Task: estimate the DFT (PBEsol) result for the (001) face of orthorhombic CoB in Pnma (5.8 Å film).
Answer: surface energy σ 3.55 J m-2

Q: What does DFT-LDA give for the (112̄0) face of hexagonal RbLiO in P6₃/mmc (6.8 Å film)?
A: The surface energy σ is 0.62 J m-2.

Task: estimate the DFT-LDA result for the (111) face of L12 TiNi₃ (6.2 Å film) (remark: doubtful: it includes the strain energy of another functional's geometry).
Answer: surface energy σ 2.64 J m-2

Q: What does DFT (PBEsol) give for the (010) face of monoclinic Pt₃NiSi₄ in P2₁/m (3.5 Å film)?
A: The surface energy σ is 1.46 J m-2.

Q: What does PET-OMAD-S (machine-learned potential) give for the (010) surface of TiNb2N3 in Cmcm (7.6 Å film)?
A: The surface energy σ is 2.01 J m-2.

Q: What does DFT (r2SCAN) give for the (010) face of orthorhombic TiNiGe in Pnma (7.5 Å film)?
A: The surface energy σ is 2.35 J m-2.

Task: estimate the DFT (PBEsol) result for the (010) face of monoclinic Al₃PAs₂ in Cc (6.0 Å film).
Answer: surface energy σ 0.94 J m-2

Task: estimate the PET-OMAD-S (machine-learned potential) result for the (100) face of MnP-type PtGe (8.7 Å film).
Answer: surface energy σ 1.50 J m-2